methylated amorphous SiO2 as a model for SiOCH, with 2.8 Si–CH3 nm⁻² and 1.4 OH nm⁻², tricarbonyl(trimethylenemethane)ruthenium adsorbed on a full inhibitor layer of benzoic acid (bound by PhCOOH + OH* → C7H5O2* + H2O; 0.7 per nm²), 1.45 nm² supercell by r²SCAN+rVV10 (remark: not checked against measurements; one patch of a glass that a learned potential made; the slab may have a lower form) → E_ads of the molecule (negative = bound) -0.60 eV